Simulation summary

Within DD-r2SCANH with spin-orbit coupling, tetragonal CuLaOS (P4/nmm) is found to have an excess of the least direct gap over the band gap by DD-r2SCANH of 0.00 eV.
orthorhombic Be4Si2O7Cl2 (Cmc21) was studied in HSE06 hybrid DFT, where its calculated least direct gap equals 7.06 eV, its density equals 2.64 g/cm³ and its energy above competing phases equals 10 meV/atom.
hexagonal FeBr3 (P63/mcm) was studied in r2SCAN+rVV10, where its volume equals 28 Å³ per atom.
cubic MgBa2F6 (Fm-3m) was studied in r2SCAN+rVV10, where its volume equals 14 Å³ per atom.
Within r2SCAN meta-GGA, Ga6Te7I4 (Imm2) is found to have a density of 3.86 g/cm³, an energy above competing phases of 23 meV/atom and a cohesive energy of 2.69 eV/atom.
Within r2SCAN+rVV10, rhombohedral HfOSe (R-3m) is found to have an exfoliation energy of 19.9 meV/Å².
hexagonal BiSrNa (P-62m) was studied in r2SCAN+rVV10, where its volume equals 33 Å³ per atom.
Ca6La3C (R-3m) was studied in DFT (PBE), where its volume equals 37 Å³ per atom.
Within r2SCAN meta-GGA, monoclinic CoCeC2 (Cc) is found to have a volume of 13 Å³ per atom.
Within r2SCAN+rVV10, tetragonal Hg2Ag2RaS4 (I4/mcm) is found to have an energy of formation of -0.7 eV per atom.
Within r2SCAN+U, monoclinic MoCrAc2O6 (P21/m) is found to have a volume of 13 Å³ per atom.
orthorhombic ZrCdO3 (Pnma) was studied in r2SCAN meta-GGA, where its shear modulus equals 78 GPa and its Young's modulus equals 205 GPa.
Within DFT (PBE), orthorhombic PdZrHf (Fmmm) is found to have a shear modulus of 18 GPa and a Young's modulus of 51 GPa.
Within r2SCAN+rVV10, TlBa2GdTe4 (Fmm2) is found to have an energy of formation of -1.6 eV per atom.
Within r2SCAN meta-GGA, ScTaN2 (P63/mmc) is found to have a density of 9.52 g/cm³, a cohesive energy of 6.98 eV/atom and a states at Fermi level of 0.021 per eV per atom.
Within r2SCAN+rVV10, tetragonal HgHfCs2Po4 (I-42m) is found to have an energy of formation of -0.7 eV per atom.